We ran HISS on Pt2TaScCa [I-4m2] and found that its density of states within about 0.2 eV of the Fermi energy is 0.336 states/eV per atom.

When In3AlTe4 [I422] is calculated with GGA-PBEsol (remark: doubtful: the cell and its end members may not have kept one structure), the formation energy referenced to the I4/mcm phases of InTe and AlTe is 83.44 meV/atom.